DFT results

We ran r2SCAN+rVV10 on trigonal KTlTaCl$_{6}$ (P$\bar{3}$1c, No. 163) and found that its modulus of the Ta atomic spin moment with SO coupling is 0.54 μB and its total spin magnetic moment with spin-orbit coupling is 0.97 μB per formula unit.

We ran r2SCAN+rVV10 on monoclinic Cs$_{2}$USb$_{2}$S$_{6}$ (C2/m, No. 12) and found that its DOS effective mass m$_{d}$* of the conduction band is 26 mₑ, its conduction band effective density of states N$_{c}$ at 300 K is 3.2e+21 per cm³, its gap to the next-higher conduction band is 0.05 eV, its m$_{h}$* is 1.7 mₑ, its hole density-of-states effective mass is 2.9 mₑ and its valence-band effective DOS at 300 K is 1.2e+20 per cm³.

We ran DFT-r2SCAN on monoclinic Eu$_{3}$Y(PO$_{4}$)$_{4}$ (Cm, No. 8) and found that its magnetisation μ$_{0M}$ is 0.70 T.

We ran r2SCAN shifted to the HSE06 gap on SrTiF6 (R-3) and found that its refractive index in the long-wavelength limit is 1.47, its clamped-ion dielectric permittivity ε(∞) is 2.15, its index of refraction n for 589 nm light is 1.48, its long-wavelength refractive-index anisotropy is 0.005, its optical anisotropy Δn (589 nm) is 0.005 and its Abbe number V$_{d}$ is 54.